First-principles data

At the G0W0 from r²SCAN level, monoclinic lithium platinate (Li₂PtO₃) (C2/m, monoclinic) shows an excess of the least direct gap over the band gap by G0W0 from r2SCAN of 0.02 eV.
At the G0W0 from r²SCAN level, cubic platinum(IV) oxide (PtO₂) (Fd-3m, cubic) shows an excess of the least direct gap over the band gap by G0W0 from r2SCAN of 0.00 eV.